Calculated properties

C12H12Cl4AuN2 [P-1], at 1.5 GPa by r2SCAN meta-GGA => density of states within about 0.4 eV of the Fermi level 0.108 states/eV per atom
Zr6GaSi (zirconium gallium silicide) [P-6m2], in the unit cell of Ti6GaSi by DFT (PBEsol) => density of states within about 0.2 eV of the Fermi level 0.519 states/eV per atom
LiNaBi2S4 (lithium sodium bismuth sulfide) [P2/m], in the unit cell of LiNaBi2Se4 by PET-MAD-S 1.6 (machine-learned potential) => shear modulus (Hill average) 16.89 GPa, Young's modulus (Hill average) 41.67 GPa, Poisson's ratio (Hill average) 0.234, longitudinal speed of sound in a polycrystal 3.234 km/s, transverse speed of sound in a polycrystal 1.906 km/s, elastic Debye temperature 213.0 K
intermetallic IrSn2 [Fm-3m], biaxially strained by +1.6% in the (001) plane by r2SCAN meta-GGA => density of states within about 0.2 eV of the Fermi level 0.415 states/eV per atom, mean Fermi velocity 7.770 10⁵ m/s, energy relative to the unstrained cell 5.327 meV/atom, mean in-plane stress, positive in tension 2.643 GPa
Mg2PbZnTe4 (magnesium lead zinc telluride) [Pm], +1.5% [100] uniaxial strain by r²SCAN+D3(BJ) => calculated band gap 0.9 eV
AlGaTa2O8 (aluminum gallium tantalum oxide) [Cm] by TPSS (remark: doubtful: it includes the strain energy of another functional's geometry) => formation energy -2.7 eV/atom
InGa2AlSb4 (indium gallium aluminum antimonide) [P-42m] by HSE06 hybrid DFT => elastic Debye temperature 259.3 K
GaAl5P4Sb2 [Cm] by DFT-LDA => volume 22 Å³/atom
intermetallic TaPd2In [P4/mmm] by DFT (PBEsol) => formation energy -0.3 eV/atom
intermetallic FeMnNi3 [Imm2] by PET-OMat-S (machine-learned potential) => shear modulus (Hill average) 65.37 GPa, Young's modulus (Hill average) 170.1 GPa, Poisson's ratio (Hill average) 0.301, longitudinal speed of sound in a polycrystal 5.256 km/s, transverse speed of sound in a polycrystal 2.803 km/s, elastic Debye temperature 413.6 K
W3NbS3Se5 [P3m1], biaxially strained by +2% in the (0001) plane by r²SCAN-L => density of states within about 0.4 eV of the Fermi level 0.246 states/eV per atom
ZrNb2WS8 (zirconium niobium tungsten sulfide) [P3m1] by DFT-LDA => density of states within about 0.4 eV of the Fermi level 0.463 states/eV per atom